Ga2CuAuAg (Fmm2) | r²SCAN+SOC | density of states within about 0.4 eV of the Fermi level 0.285 states/eV per atom
V9Se8 (P1), Se-site Bi (site 2 of 8), 1/16 substitution | PET-MAD-S 1.6 (machine-learned potential) | substitution energy 2.1 eV
hexagonal close-packed Ru(10-11) surface, d_slab = 4.1 Å | r²SCAN+D3(BJ)-ATM | work function 5.0 eV [experiment: Ru (hcp, P63/mmc): work function = 4.71 eV (298 K)]
ordered In0.5Ga0.5P (Cm), neutral In self-interstitial, relative to the pure elements, supercell of 32 atoms | LDA (remark: doubtful: it includes the strain energy of another functional's geometry) | defect formation energy 3.2 eV
scheelite-type HfGeO4, Ge-site Ir, 25% Ir doping | r²SCAN | net spin moment of the cell 1 μB | largest spin moment on one atom 0.530 μB
CdInBr3 (Pnma), Br-site Te (2-fold site), 1/24 substitution | HSE06 | lattice constant a 10.07 Å | lattice constant b 4.157 Å | lattice constant c 15.59 Å | mean distance from the doped site to its 2 nearest neighbours 2.855 Å | change in volume per atom 1.007 %
Zn2TiMg (Fm-3m) | PBEsol | density of states within about 0.2 eV of the Fermi level 0.548 states/eV per atom | mean Fermi velocity 3.332 10⁵ m/s | shear modulus (Hill average) 52.83 GPa | Young's modulus (Hill average) 132.8 GPa | elastic constant C11 128.0 GPa | elastic constant C12 72.51 GPa
ordered Cs1.5K0.5S (P-4m2), S-site O, 1/8 substitution | HISS | calculated widest gap near the Fermi level 2.987 eV | calculated gap between filled and empty levels 2.987 eV